When Ti2PtSe2Te4 (P-6m2) (lattice fixed to that of PtMo2Se2Te4) is calculated with r2SCAN+rVV10, the density of states within about 0.2 eV of the Fermi level is 0.614 states/eV per atom.

We ran DFT-r2SCAN on Co4VHf3 (P4/mmm) (-1% biaxial strain parallel to (001)) and found that its net magnetic moment is 0.63 μB/atom.

We ran DFT-r2SCAN on TaSb (P213) (lattice fixed to that of ScSb) and found that its density of states within about 0.2 eV of the Fermi level is 1.018 states/eV per atom.

We ran PET-OMat-S (machine-learned potential) on Rb2Au2HfTe4 (C2/m) (remark: without LO-TO splitting) and found that its highest zone-center phonon frequency is 135 cm-1.